Calculated properties

Within r2SCAN (Freysoldt), HfO2 with an O vacancy on a threefold site next to Nb and Sc (Δμ(O) = −2 eV) is found to have a depth of the first electron of 1.98 eV, a correlation energy U of 0.352 eV and a binding energy of 0.591 eV.